LiZrNO [Pmmn, #59], keeping the LiTiNO lattice
functional: PBEsol
remark: doubtful: a control may not isolate what it is meant to, or may not be quite as described
theoretical lowest direct band-gap energy E_dir: 0.699 eV

Sn₄PbGeSi₂ [Cm, #8], (001) in-plane biaxial strain of +3%
functional: PBEsol
remark: without LO-TO splitting
highest optical phonon frequency at Γ: 331 cm⁻¹

CSe2 [Cmce], at 3 GPa
functional: HSE06+D3
V/N: 24.0 Å³/atom

HfTiSi [P4/nmm]
functional: PET-OMat-S (machine-learned potential)
V/N: 17.3 Å³/atom

Ti3VC2 [R-3m], on the lattice of Ti3TaC2
functional: N12
DOS within ~0.4 eV of EF: 0.750 states/eV per atom

PbCl₂F [I4/mmm, #139]
functional: vdW-DF
V/N: 35.6 Å³/atom

CuInSiS₄ [I4̄, #82], (001) in-plane biaxial strain of +0.5%
functional: r2SCAN
lattice parameter along the a axis: 5.624 Å
unit-cell edge length c: 9.685 Å
ρ_calc: 3.628 g/cc
average nearest-neighbor distance: 2.210 Å
d_min(Cu–first shell): 2.304 Å
longest Cu–X distance (X = first-shell neighbor): 2.304 Å

ordered InP₀.₂As₀.₄Sb₀.₄ [C2/m, #12], [001]–[010] shear strain: +6.75%
functional: PBEsol
remark: without LO-TO splitting
highest optical phonon frequency at Γ: 228 cm⁻¹

K₂CdSiSe₄ [I4̄2m, #121]
functional: r2SCAN
lowest zone-center optical phonon frequency (negative if imaginary): 36.26 cm⁻¹

ScCu₄Au [F4̄3m, #216], keeping the ScNi₄Au lattice
functional: r2SCAN
remark: without LO-TO splitting
highest optical phonon frequency at Γ: 371 cm⁻¹

CsKS [R3̄m, #166], keeping the CsRbS lattice
functional: HSE06
theoretical lowest direct band-gap energy E_dir: 3.065 eV

TiNb₂Si₂C₅ [P3m1, #156], keeping the ZrNb₂Si₂C₅ lattice
functional: LDA
DOS within ~0.2 eV of EF: 0.392 states/eV per atom

Hf₂Cr₃Pt [R3̄m, #166]
functional: HSE06
V/N: 15.1 Å³/atom

Ga2Te5 [Cmc21]
functional: r²SCAN+D3(BJ)
formation enthalpy: -0.28 eV per atom

KSr₂Nb₃O₁₀ [P4/mmm, #123]
functional: HLE16
theoretical lowest direct band-gap energy E_dir: 2.069 eV

InGa₃PBi₃ [Amm2, #38]
functional: HSE06
DOS within ~0.2 eV of EF: 0.114 states/eV per atom

ordered AsSeBr₀.₇₅Cl₀.₂₅ [Cm, #8], keeping the Sb₄Se₄Br₃Cl lattice
functional: HISS
theoretical E_gap: 1.48 eV

YSc₂GaN₄ [Pm, #6], keeping the YIn₂GaN₄ lattice
functional: HSE06
average nearest-neighbor distance: 2.075 Å
mean distance d_avg of the 4 nearest atoms from the Sc site: 2.129 Å

ordered Ga₁.₅Al₁.₅NAs₂ [P3m1, #156]
functional: N12
formation enthalpy: -0.12 eV per atom

Heusler MnCo2Si [Fm-3m], +1% biaxial strain in the (001) plane, other dimensions held
functional: LDA
DOS within ~0.2 eV of EF: 0.346 states/eV per atom
avg. Fermi velocity vF: 4.597 10⁵ m/s
spin polarization ratio near the Fermi energy: 80.96 %
largest single-site spin moment (m_max): 2.834 μ_B
measured: unstrained MnCo2Si (Heusler, Fm-3m): ordered moment 3.57 μB (for Mn)

GaAlInBP₄ [Pm, #6]
functional: HSE06
ΔH_mix relative to GaAl₂BP₄ (Amm2) and GaIn₂BP₄ (Amm2): 13.47 meV per atom

Be₄Se₃O [P4̄3m, #215]
functional: PBEsol
K0: 98 GPa

LaCeIr2Ga6 [Amm2], +2% biaxial strain in the (001) plane, other dimensions held
functional: r2SCAN
average nearest-neighbor distance: 2.614 Å
d_min(La–first shell): 3.242 Å
longest La–X distance (X = first-shell neighbor): 3.457 Å

CsHgInCl6 [P312]
functional: r2SCAN
lattice parameter along the a axis: 6.782 Å
unit-cell edge length c: 7.827 Å
ρ_calc: 3.520 g/cc
average nearest-neighbor distance: 2.661 Å